Neutral Vac_{Mg} (site 5 of 5) in hexagonal Mg₁₅Si in P6̄m2, #187 (48-atom cell) was studied in AM05, where its density of electronic states g(E) within roughly 0.4 eV on either side of the Fermi level equals 0.404 states/eV per atom.
Zn_{Si} (next to 1 Ir, 1 Si and 7 Y) in monoclinic IrSi₂Y₂ in C2/m, #12 (1 in 12) was studied in DFT-PBEsol (remark: doubtful: the average over energy may be far from the value at the Fermi level itself, and can even change the other way), where its density of electronic states g(E) within roughly 0.4 eV on either side of the Fermi level equals 0.591 states/eV per atom.
Within BEEF-vdW, neutral Vac_{Ir} in cubic AlCuIrPt in F4̄3m, #216 (32-atom cell) is found to have a density of electronic states g(E) within roughly 0.4 eV on either side of the Fermi level of 0.415 states/eV per atom.
Neutral Tiᵢ in cubic Cs₂F₆NaTi in Fm3̄m, #225 (30-atom cell) was studied in DFT-HSE06, where its density of electronic states g(E) within roughly 0.4 eV on either side of the Fermi level equals 0.046 states/eV per atom, its spin polarization near E_F equals 62.36 %, its net spin magnetic moment per cell equals 3 μB and its max. atomic spin moment m_s equals 0.770 μB.
Ag_{Cu} in tetragonal CuHfP₂ in P4/nmm, #129 (1 in 8) was studied in vdW-DF3-opt2, where its density of electronic states g(E) within roughly 0.4 eV on either side of the Fermi level equals 0.282 states/eV per atom.
Within DFT-PBEsol, neutral Vac_{Au} in trigonal Au₂KTe₂Tl in P3̄m1, #164 (24-atom cell) is found to have a density of electronic states g(E) within roughly 0.4 eV on either side of the Fermi level of 0.186 states/eV per atom.
Br substituting for Te (7-fold site) in CuAu2Te4 in C2/m (1 in 16) was studied in DFT-r2SCAN, where its density of electronic states g(E) within roughly 0.4 eV on either side of the Fermi level equals 0.461 states/eV per atom.
Within DFT-r2SCAN, Mg_{Sr} in tetragonal BaCa₃Sr₂ in P4/mmm, #123 (1 in 8) is found to have a density of electronic states g(E) within roughly 0.4 eV on either side of the Fermi level of 1.353 states/eV per atom.
rhombohedral Nb₇Rh₆ in R3̄m, #166 was studied in DFT-r2SCAN, where its density of electronic states g(E) within roughly 0.4 eV on either side of the Fermi level equals 0.856 states/eV per atom.
Within DFT-r2SCAN, tetragonal AsNi₅Si in P4/mmm, #123 is found to have a density of electronic states g(E) within roughly 0.4 eV on either side of the Fermi level of 0.521 states/eV per atom.
Within HSEsol, neutral Cuᵢ in orthorhombic CuIrNiS₄ in Imma, #74 (28-atom cell) is found to have a density of electronic states g(E) within roughly 0.4 eV on either side of the Fermi level of 0.204 states/eV per atom.
Neutral Zn_{In} in monoclinic ordered Mg₂.₅Zn₀.₅In in C2/m, #12 (32-atom cell) was studied in r2SCAN+rVV10, where its density of electronic states g(E) within roughly 0.4 eV on either side of the Fermi level equals 0.359 states/eV per atom.
Within DFT-PBEsol, Ir substituting for Ru in Sc4RuZnGa2 in R-3m (1 in 4) is found to have a density of electronic states g(E) within roughly 0.4 eV on either side of the Fermi level of 0.481 states/eV per atom.
cubic Au₇Pt in Fm3̄m, #225 was studied in DFT-r2SCAN, where its density of electronic states g(E) within roughly 0.4 eV on either side of the Fermi level equals 0.262 states/eV per atom.
A neutral Ti vacancy in TiMo2Al2 in P4/mbm (30-atom cell) was studied in DFT-PBEsol, where its density of electronic states g(E) within roughly 0.4 eV on either side of the Fermi level equals 0.495 states/eV per atom.
Within DFT-HSE06, Ca_{Pd} in cubic Pd (palladium) in Fm3̄m, #225 (1 in 27) is found to have a density of electronic states g(E) within roughly 0.4 eV on either side of the Fermi level of 1.209 states/eV per atom.
Neutral Vac_{Si} (site 1 of 8) in monoclinic C₂GeSi₄ in Cm, #8 (42-atom cell) was studied in DFT-r2SCAN, where its density of electronic states g(E) within roughly 0.4 eV on either side of the Fermi level equals 0.153 states/eV per atom.
Ta_{V} (site 1 of 3) in trigonal CGa₆V₁₀ in P3̄1m, #162 (1 in 20) was studied in DFT-r2SCAN, where its density of electronic states g(E) within roughly 0.4 eV on either side of the Fermi level equals 0.683 states/eV per atom.
A substitutional vanadium impurity at the tantalum site in cubic Co₂Ta in Fd3̄m, #227 (1 in 8) was studied in DFT-PBEsol, where its density of electronic states g(E) within roughly 0.4 eV on either side of the Fermi level equals 1.437 states/eV per atom, its spin polarization near E_F equals -8.74 %, its net spin magnetic moment per cell equals 5.316 μB and its max. atomic spin moment m_s equals 0.426 μB.
Within DFT-r2SCAN, orthorhombic ordered NbAs₀.₃₇₅P₀.₆₂₅ in Cmm2, #35 is found to have a density of electronic states g(E) within roughly 0.4 eV on either side of the Fermi level of 0.245 states/eV per atom.
Within MS-PBEl, TaNbS4 in C2/m is found to have a density of electronic states g(E) within roughly 0.4 eV on either side of the Fermi level of 0.620 states/eV per atom.
Within DFT-r2SCAN, ε-Au₃In is found to have a density of electronic states g(E) within roughly 0.4 eV on either side of the Fermi level of 0.319 states/eV per atom.
Within DFT (LDA), Nb3B2 in P4/mbm is found to have a density of electronic states g(E) within roughly 0.4 eV on either side of the Fermi level of 0.319 states/eV per atom.
Within DFT-r2SCAN, rhombohedral IrNi₃Zr₂ in R3̄m, #166 is found to have a density of electronic states g(E) within roughly 0.4 eV on either side of the Fermi level of 0.905 states/eV per atom.